First-principles data

With PBEsol, we obtain for a (110) slab of intermetallic Ba3Ca (around 14 angstroms thick, outermost barium swapped out for strontium) a density of states within about 0.2 eV of the Fermi level of 1.304 states/eV per atom.

With LDA, we obtain for a (1 1 0)-oriented surface of cubic intermetallic YRhPdZn (F-43m) (film thickness 6.8 Å) (remark: doubtful: it includes the strain energy of another functional's geometry) a surface energy of 1.61 J/m².

Calculations on a (0 0 1)-oriented surface of monoclinic intermetallic La5Ga2 (C2/c) (film thickness 8.7 Å) with r2SCAN yield a surface energy of 0.82 J/m².

With r²SCAN+D3(BJ), we obtain for a neutral Se-on-S antisite (next to 3 Ga) in In2Ga2SSe3 (Pm) (32-atom cell) a mean outward shift of the defect site's first shell of neighbours of 0.044 Å and a largest shift of a host atom of 0.050 Å.

Calculations on tetragonal intermetallic Ti3IrCo2 (P4/mmm) with PBEsol yield a lattice constant a of 2.941 Å, a lattice constant c of 9.256 Å, a density of 9.411 g/cm³, a mean distance to the nearest neighbour of 2.564 Å and a shortest distance between two atoms of 2.538 Å.

With r²SCAN+rVV10+SOC, we obtain for a neutral selenium-site vacancy (V_Se) in orthorhombic S6Se2Ta3W (Imm2) (24-atom host supercell, chemical potentials taken from the elemental phases) (remark: doubtful: it includes the strain energy of another functional's geometry) a formation energy of 2.27 eV.

Calculations on a (0 1 0)-oriented surface of triclinic InSb2Se (P-1) (film thickness 20.9 Å) with r2SCAN yield a surface energy of 0.05 J/m².

Calculations on a neutral Ga vacancy in VPtGa (I4mm) (27-atom cell, from the pure elements) with HSE06 (remark: doubtful: it includes the strain energy of another functional's geometry) yield a formation energy of 1.39 eV.

Calculations on a zirconium dopant on a tantalum site (Zr_Ta) (site 2 of 2) in rhombohedral Ta2WMoO11 (tantalum tungsten molybdenum oxide) (R3m) (1/4 substitution) with HSE06 yield a computed widest gap near the Fermi level of 3.094 eV, a computed gap between filled and empty levels of 0.098 eV, a net spin moment of the cell of 1 μB and a largest spin moment on one atom of 0.334 μB.

With PBEsol+DMFT, we obtain for Fe substituting for Ru (site 1 of 2) in Ru2PtCoAl4 (P4/mmm) (1 in 8) a largest lasting moment of a d shell in the paramagnet of 1.035 μB and a largest instantaneous moment of a d shell of 1.841 μB.

Calculations on tetragonal intermetallic MoPt3 (I4/mmm) with r2SCAN yield a lattice constant a of 3.883 Å, a lattice constant c of 8.067 Å, a density of 18.60 g/cm³, a mean distance to the nearest neighbour of 2.746 Å and a shortest distance between two atoms of 2.746 Å.

Calculations on an isolated sheet of monoclinic GePdSe4 (P2/m) (1 ML) with r²SCAN+D3(BJ) yield a formation energy of -0.19 eV per atom.

With r2SCAN, we obtain for Ca2Ag3Ga4Al (P-4m2) a density of states within about 0.4 eV of the Fermi level of 0.406 states/eV per atom.

With v2-sregTM, we obtain for cubic intermetallic La2NiGa6 (Fm-3m) a density of states within about 0.2 eV of the Fermi level of 0.317 states/eV per atom.

With HSE06, we obtain for rhombohedral NdTlSe2 (neodymium thallium selenide) (R-3m) (remark: not the ground state; doubtful) a computed band gap of 1.82 eV.

With HSE06, we obtain for tetragonal Cd4Po2SSe (I-4) an electron effective mass of 0.06 electron masses.

With HISS, we obtain for monoclinic LaCoC2 (lanthanum cobalt carbide) (Cc) a computed widest gap near the Fermi level of 0.532 eV and a computed gap between filled and empty levels of 0.532 eV.

Calculations on trigonal Pt2PdTe6 (platinum palladium telluride) (P-31m) with MN15-L yield a density of states within about 0.4 eV of the Fermi level of 0.371 states/eV per atom.

With PBEsol, we obtain for a neutral ruthenium-site vacancy (V_Ru) in hexagonal NbRuGe (niobium ruthenium germanide) (P-6m2) (36 atoms per supercell) a density of states within about 0.4 eV of the Fermi level of 0.594 states/eV per atom.

Calculations on tetragonal Pd5AgP (palladium silver phosphide) (P4/mmm) with PBEsol yield a density of states within about 0.4 eV of the Fermi level of 0.548 states/eV per atom.

Calculations on a neutral Cu vacancy in CsNa2CuO2 (I4/mmm) (30-atom cell) with HSE06 yield a computed widest gap near the Fermi level of 2.922 eV, a computed gap between filled and empty levels of 0.126 eV, a net spin moment of the cell of 1 μB and a largest spin moment on one atom of 0.451 μB.

Calculations on a (11-20)-oriented surface of trigonal N2STh2 (P-3m1) (film thickness 8.0 Å) with PBEsol yield an ionization energy of 3.75 eV.

Calculations on a platinum dopant on a silicon site (Pt_Si) in L12 Ni3Si (1/8 substitution) with r2SCAN yield a substitution energy of 2.49 eV.

Calculations on a (1 1 0)-oriented surface of wolframite-type O4ScTa (film thickness 3.7 Å) with HSE03 yield an electron affinity of 2.73 eV.

Calculations on monoclinic Mo5S3Se7 (Cm) with PET-OMAD-S+D3(BJ) (machine-learned potential) yield a bulk modulus of 73 GPa.

With SCAN+rVV10, we obtain for a (10-10)-oriented surface of hexagonal PPd6Sb2 (P-62m) (film thickness 18.0 Å) a density of states within about 0.2 eV of the Fermi level of 0.443 states/eV per atom.

With r2SCAN, we obtain for monoclinic AlCa2GeP (P2_1/m) a computed widest gap near the Fermi level of 0.264 eV and a computed gap between filled and empty levels of 0.264 eV.

With PBEsol, we obtain for La substituting for Sr (16-fold site) in Sr3Ag11 (C2/m) (1 in 6) a substitution energy of -0.16 eV.

With mBEEF, we obtain for Cr5Ir4 (I4/mmm) a density of states within about 0.4 eV of the Fermi level of 1.150 states/eV per atom.

With HSE06, we obtain for a (1 1 0)-oriented surface of tetragonal RbAuC2 (rubidium gold carbide) (P4/mmm) (film thickness 9.5 Å) an electron affinity of 2.29 eV.

Calculations on a (1 0 0)-oriented surface of tetragonal InGa4As5 (indium gallium arsenide) (I-4m2) (film thickness 8.1 Å) with HSE06 yield an ionization energy of 5.30 eV.

Calculations on tetragonal Mg2Si (magnesium silicide) (P4/nmm) with mBEEF (remark: doubtful) yield a density of states within about 0.4 eV of the Fermi level of 0.218 states/eV per atom.